HSE06 hybrid DFT gives O-deficient site (V_O) with added F close to the a-La2O3/a-SiO2 interface (0.3 Å deep in a-SiO2, measured from interface 1) (remark: one site in one model; includes a wider rearrangement of the stack; its depth differs with its charge; not checked against measurements) a binding energy (positive if bound) relative to interstitial F 4.8 Å into the amorphous SiO2 (Fermi level at the CBM of amorphous La2O3) of 0.91 eV.